r²SCAN+U gives triclinic Gd3CuO6 [P-1] (temperature: 300) (remark: without scattering by spins) a maximum directional κ_L at 300 K from the r2SCAN+U phonon Boltzmann transport equation of 3.75 W/(m K), a κ_l,avg (300 K, isotopically pure, BTE, r²SCAN+U) of 3.39 W/(m K), a lattice thermal conductivity along the a axis at 300 K from the Boltzmann transport equation with r2SCAN+U of 3.54 W/(m K), a κ_lat,b (300 K, BTE, r²SCAN+U) of 3.71 W/(m K) and a lattice thermal conductivity along the c axis at 300 K (BTE, r2SCAN+U) of 2.96 W/(m K).
HSE06 predicts that triclinic Y2CuGe4O12 [P-1] has a computed bandgap of 4.3 eV.
r2SCAN gives orthorhombic BaSr2Ga4 [Immm] a density of 4.63 g/cc, a signed distance to the hull of all other phases (positive above) of 31 meV atom⁻¹, an energy of cohesion of 2.94 eV per atom and a total density of states (TDOS) at E_F of 0.75 per eV per atom.
r2SCAN predicts that orthorhombic Zr3Co4Ge2Si2 [Immm] has an E_f of -0.7 eV per atom.
r²SCAN, intrinsic part, bands filled at 300 K predicts that trigonal IrTe2 (iridium ditelluride) [P-3m1] has a r2SCAN spin Hall conductivity with spin polarization parallel to the spin current of 71 ħ/e S/cm and a r2SCAN SHC of -15 ħ/e S/cm.
r²SCAN+rVV10 predicts that orthorhombic perovskite sodium magnesium hydride has a net magnetization of 0.0 μB per atom.
HSE06 predicts that Tl2BeCl4 [Pnma] has a computed bandgap of 5.0 eV.
r2SCAN predicts that a (11-21)-oriented hexagonal SrPdAu4 surface [P-6m2] has a surface energy per unit area of 1.0 J/m2.
r2SCAN gives Mg7Ga [P-6m2] a density of 2.34 g/cc, a signed distance to the hull of all other phases (positive above) of 36 meV atom⁻¹, an energy of cohesion of 1.88 eV per atom and a total density of states (TDOS) at E_F of 0.35 per eV per atom.
r²SCAN+rVV10 predicts that monoclinic AgMg2InS4 [Cm] has an E_f of -1.1 eV per atom.
PBEsol gives orthorhombic Ca3Au2Bi2 [Cmmm] an E_f of -0.8 eV per atom.
r²SCAN+U gives a (12-2)-oriented monoclinic CaNiAs2O7 surface [P21/c] a surface energy per unit area of 0.8 J/m2.